Calculated properties

At the r2SCAN level, HfV2SiC4 in P3m1 shows a lowest optical phonon at the zone centre (negative if imaginary) of 75.40 cm⁻¹. According to r2SCAN, TaNiGa in F-43m (under biaxial strain of +2% in the (001) plane) has a lowest optical phonon at the zone centre (negative if imaginary) of 185.8 cm⁻¹. At the HSE06 level, Hf5Cd in P4/mmm shows an elastic constant C33 of 141.9 GPa, an elastic constant C44 of 92.50 GPa, a Poisson's ratio (Hill average) of 0.247, a longitudinal speed of sound in a polycrystal of 3.865 km/s, a transverse speed of sound in a polycrystal of 2.241 km/s and an elastic Debye temperature of 262.4 K. According to GLLB-SC, MgHgZn2Te4 in P3m1 has a mean electron mass of 0.09 electron masses.